Calculations on CaMgGe (space group P4/nmm, tetragonal) with an independent-particle absorption spectrum (r²SCAN, shifted to G0W0's gap) yield a calculated energy of the absorption threshold above the fundamental gap of 0.21 eV.
Calculations on HoBiCd2O6 (space group R3) (gap: HSE06, wavelength: 589, thickness: 500) with an independent-particle absorption spectrum (PBE, shifted to HSE06's gap) (remark: 4f levels left out) yield a calculated energy of the absorption threshold above the fundamental gap of 0.55 eV, a spread of the absorption onset energy E$_{onset}$ between polarisations of 0.10 eV, an optical absorption coefficient α at 589 nm of 0.00 per μm, a maximum theoretical power conversion efficiency (PCE) of a solar absorber layer 500 nm thick of 3.8 %, an optical constant n at 589 nm of 2.25 and a birefringence Δn at 589 nm of 0.050.
When KReO4 (I41/a) is measured, the refractive index is 1.643 (tetragonal, at 589 nm). Calculations on potassium perrhenate (KReO$_4$) (space group I4$_1$/a, tetragonal) (gap: HSE06, wavelength: 589, thickness: 500) with an independent-particle absorption spectrum (r²SCAN, shifted to HSE06's gap) yield a calculated energy of the absorption threshold above the fundamental gap of 0.16 eV, an optical constant n at 589 nm of 1.87 and a birefringence Δn at 589 nm of 0.004.
With r2SCAN meta-GGA, we obtain for LiBa2Fe2N3 (space group C2/c) (gap: own, wavelength: 589, thickness: 500) a calculated energy of the absorption threshold above the fundamental gap of 0.11 eV, a calculated Kane energy at the minimum direct band gap of 0.17 eV, an optical constant n at 589 nm of 3.18 and a birefringence Δn at 589 nm of 0.470.